Computed values

RPBE gives a (0 1 0)-oriented surface of monoclinic HfSnO4 (space group P21/m) (slab thickness = 5.2 Å) a calculated smallest direct gap of 2.036 eV. rev-vdW-DF2 predicts that a 2D sheet of rhombohedral GeSb2Se2Te2 (space group R3m) (layer count 1) has a calculated smallest direct gap of 0.892 eV. GLLB-SC gives HfZrO4 (space group I41/a) a calculated smallest direct gap of 7.453 eV. PBE0@PBE gives a sheet of HfZrSe4 (space group C2/m) (2 layers) a calculated smallest direct gap of 1.793 eV. DFT (PBEsol) gives a (0 1 0)-oriented surface of monoclinic ZrTiN2O (space group Cc) (slab thickness = 8.1 Å) a calculated smallest direct gap of 1.711 eV. DFT (PBEsol) gives a (1 0 0)-oriented surface of orthorhombic Sn2CGe (space group Pmn21) (slab thickness = 3.9 Å) a calculated smallest direct gap of 0.942 eV. HSE06 hybrid DFT gives the (11-20) surface of GaAlNP (space group P3m1) (5.3 Å film) a calculated smallest direct gap of 2.235 eV. PBE+D3(BJ) gives a 2D sheet of tetragonal Ge2CO2 (space group I-4m2) (thickness of 3 layers) a calculated smallest direct gap of 1.526 eV.